Crystal & Symmetry & System & Functional & Remark & Result \\
\hline
alpha-Al2O3 & R-3c & Hf on Al's site next to N on O's site, charge +1, spin 1/2, about C1 symmetry, nucleus: N with 3 Al at 1.91 to 2.06 Å and 1 Hf at 2.16 Å, part of the defect and with the most spin & DFT-HSE06 & - & principal component of A(¹⁴N) with the smallest absolute value -15.5 MHz; nitrogen-14 hyperfine interaction tensor eigenvalue with the middle absolute value -15.8 MHz; largest-magnitude principal component of the nitrogen-14 hyperfine interaction 97.8 MHz; core polarisation term of the ¹⁴N isotropic HFCC -37.3 MHz \\
elementary step AlH(CH$_3$)$_2$* → AlH(CH$_3$)* + CH$_3$* over the Al termination of RuAl(100) in the presence of preadsorbed ruthenium (22.3 atoms/nm²) & - & 1.07 nm² of surface per periodic cell & harmonic transition-state theory on RPBE//rev-vdW-DF2 & a bond is so stretched that an adsorbate may be little more than its pieces; the program warned about an electronic state; the surface itself rearranges; the layer rearranges into a lower form than its reference; the layer has a lower arrangement that the search missed; the layer is metastable; further bonds break past the saddle & log10 of the reverse rate constant in s⁻¹ at 300 °C, per site at unit coverages 7.8 \\
CuInP$_2$Se$_6$ monolayer isostructural with monolayer CuInP$_2$S$_6$ & - & +1% biaxial strain, nonpolar reference structure in the polar cell & DFT (LDA) & not checked against measurements & E$_{rel}$ (reference: polar phase) 70.3 meV per 10-atom cell \\
bare (10-10) face of GaN & - & surface Ga atom (bonded to 3 N, and to O of the adsorbate; 0.1 Å below the adsorbate-free surface's top heavy atom) beside adsorbed atomic O, 1.01 nm⁻² coverage & PBEsol ΔSCF on r²SCAN+rVV10 geometries & its lab check passed, but had no case like this; its calibration, in a metal, may not carry over & binding energy E$_b$ of the gallium 2p3/2 level with respect to the vacuum level of the surface without adsorbates (calibrated to one measured line) 1121.90 eV \\
α-cristobalite SiO$_2$(101) surface with 4.9 single silanol groups per nm² & - & band of the Si-O stretch of O bonded to Si and Zr (mixed with the Zr-O stretch of O bonded to Si and Zr; one mode per cell) at the reacting site after the step Zr-O-H* + HfCl4 → Zr-O-HfCl3* + HCl (earlier: ZrCl4 binds at O-H and loses Cl as HCl, then H2O replaces the grafted group's Cl with OH, releasing HCl (three times)), cell covering 1.6 square nanometres & r²SCAN+rVV10 & such values missed their lab check in r2SCAN+rVV10; the product may have lower forms & ω$_{harm}$ 1014 cm⁻¹; harmonic wavenumber with deuterium substituted for hydrogen 1017 cm⁻¹ \\
reduced-density amorphous InGaZnO$_4$ (ρ = 4.75 g cm⁻³) & - & O atom (neighbours Zn at 1.99 Å (which has 4 O), In at 2.03 Å (5 O), In at 2.08 Å (5 O)), quenched structure 7, no defects, broadening of 1 eV, energy axis shifted so the ZnO peak matches experiment & r²SCAN with half a core hole & such values missed their lab check; a learned potential made the glass & oxygen K-edge XAS onset (0.25 Mb cross-section threshold) 531.22 eV; spectral centroid E$_c$ of the oxygen K-edge absorption in the range 528 to 548 eV 538.35 eV; O K-edge XANES peak energy (peak 1 of 3) 533.5 eV; photon energy of O K-edge absorption peak 2 of 3 536.6 eV; oxygen K-edge NEXAFS peak position (3rd peak out of 3) 543.8 eV \\
(Sc, V):Hf$_{0.5}$Zr$_{0.5}$O$_2$, antipolar orthorhombic Pbca, Sc/(all cations) = 9.38%, V/(all cations) = 9.38% & - & stress-free, Hf$_{13}$Zr$_{13}$Sc$_3$V$_3$O$_{64}$ SQS supercell, one configuration & DFT (LDA) & not checked against measurements & energy relative to the polar o-phase (Pca2_1) 0.5 meV per formula unit \\
aqueous complex formation ([Ba(H$_2$O)$_9$]^2+ + C$_2$H$_3$O$_2$^- = [Ba(C$_2$H$_3$O$_2$)(H$_2$O)$_8$]^+ + H$_2$O) & - & ligand, in any protonation state: acetate & r²SCAN-D4/SMD//B3LYP-D4 with 12 explicit outer waters & the same calculation in ωB97M-V/SMD missed its lab check; the method's mean absolute error on like measurements is 2.9 log units & log K for binding at 25 °C 3.4 \\
reaction Ni(dmap)2(g) → Ni(s) + Hdmap(g) + CH3N(CH3)CH2C(CH3)O(g) & - & Hdmap: 1-dimethylamino-2-propanol, dmap: 1-dimethylamino-2-propoxide & CCSD(T) with measured sublimation enthalpies & - & change in enthalpy on reaction, ΔH, at 298 K 0.69 eV \\
V_O at the 180° domain wall parallel to (010) in the polar orthorhombic Pca2₁ phase of Hf$_{0.5}$Zr$_{0.5}$O$_2$ & - & with the tetragonal pattern kept and the polar layers in register, cations ordered in planes that alternate along c, at -1% biaxial strain across the polar axis, charge 0, defect at (0.25, 0.75, 0.25) of the non-polar parent's cell, 3-fold O site, one defect per 53 Å² of wall, wall moving with oxygen staying in its cation tetrahedron & HSE06 on r²SCAN+rVV10 geometries & not checked against measurements; the wall slides freely from some places & overall energy barrier for the domain wall to pass the defect, easier direction 0.218 eV; overall DW propagation barrier across the defect site (harder direction) 0.224 eV \\
a layer of atomic F on the Si-terminated NiSi2(111) surface & - & 5.9 F atoms/nm² & r²SCAN+rVV10 on rescaled rev-vdW-DF2 geometries & the same calculation in rev-vdW-DF2 missed its lab check on pure metals & mean E$_{ads}$ per F from HF(g) with release of ½ H$_2$(g), negative for exothermic adsorption -1.51 eV \\
monoclinic HfO$_2$ & P2$_1$/c & Li$_{\mathrm{i}}$–Ti$_{\mathrm{Hf}}$ complex, charge -1, spin 1, about C1 symmetry, nucleus: O with 3 Hf at 2.09 to 2.18 Å and 1 Ti at 2.19 Å, 2.19 Å from the atom with the most spin & DD-PBE0 on HSE06 geometries & the sign means little, as η is near 1 & quadrupolar coupling constant χ of oxygen-17 -0.48 MHz \\